Computed values

Compound; Symmetry; System; Functional; Theoretical band gap [eV]
HfPbSr2O6; P4/mmm; at 8 GPa; HSE06@PBE; 2.24